Within ωB97M-V//ωB97X-D3(BJ), the gas-phase dissociative electron attachment e⁻ + SeOF3 → SeF3⁻ + O (remark: not checked against measurements) is found to have a thermochemical threshold energy at 0 K of -0.60 eV.
The reaction [C5H7O2]* + Hf(NMe2)4 → NMe2* + [C5H7O2]Hf(NMe2)3* (Hf(NMe2)4 = tetrakis(dimethylamido)hafnium) at a full inhibitor layer of acetylacetone (enol) (bound by Hacac → C5H7O2* + ½ H2; 2.7 per nm²), less one molecule per cell, on clean Cu(111) surface (1.48 nm² cell) was studied in r2SCAN+rVV10 (remark: not checked against measurements; a product has no bond to the surface, and might desorb), where its reaction energy (from the separated reactants to the adsorbed products) equals -1.83 eV.
An In atom (neighbours O at 2.11, 2.14, 2.15, 2.22, 2.31 and 2.44 Å; nearest metal Ga at 3.03 Å; 2.78 Å from the defect) at interstitial H (charge +1; as a hydroxyl; nearest metals In at 2.6 Å, In at 2.7 Å, In at 2.8 Å, Ga at 2.8 Å and In at 2.9 Å) in In-Ga-Zn oxide (amorphous, 3:1:2 metal atomic ratio) was studied in r2SCAN (remark: such values missed their lab check, which had only other elements; a learned potential made the glass), where its quadrupole coupling C_Q of ¹¹⁵In equals -237 MHz and its field-gradient asymmetry η equals 0.18.
A H–Be defect pair ($\mathrm{H_{i}}$–$\mathrm{Be_{Ga}}$) in monoclinic Ga$_{2}$O$_{3}$ (charge 0, at a 4-fold site of Ga, Cs symmetry, local vibrational mode: the 3rd highest of 3) was studied in PBEsol at r2SCAN's lattice (remark: its lab check passed, but had no case like this; may lie within the host's longitudinal optical band), where its harmonic wavenumber equals 844 cm-1.
Within rev-vdW-DF2, an ordered monolayer of the amine C4H11N (R-NH2 → RNH2*, R = butyl) on bare Co(0001) (4.76 molecules per nm², 1 per cell) (remark: not checked against measurements; uncertain by about 0.2 μB) is found to have a change in the ferromagnetic slab's spin moment on coating of -0.3 μB per molecule.
Within rev-vdW-DF2, atomic N adsorbed on Ir(111) is found to have a shortest bond from adsorbate N to surface Ir of 1.95 Å.
An O atom (bonded to 1 In and 3 Zn; 2.79 Å from the defect) at an O vacancy holding one H (charge -1; as H on metal; the missing O was bonded to 2 In, 1 Ga and 1 Zn; nearest metals Ga at 1.8 Å, Zn at 1.9 Å, In at 2.3 Å, In at 3.5 Å and In at 3.6 Å) in a-InGaZnO$_{4}$ (cooling rate 270 K/ps) was studied in LAK on r2SCAN geometries (remark: such values missed their lab check; a learned potential made the glass; metals trap two of the electrons, and in HSE06 such forms are almost never as stable as charge +1; includes a lasting rearrangement of the glass; the sign means little, as η is near 1), where its quadrupole coupling C_Q of ¹⁷O equals 2.65 MHz.
Within ωB97M-V//ωB97X-D3(BJ), the gas-phase dissociative electron attachment e⁻ + InMeBr2 → InBr2 + CH3⁻ (remark: not checked against measurements) is found to have a thermochemical threshold energy at 0 K of 2.58 eV.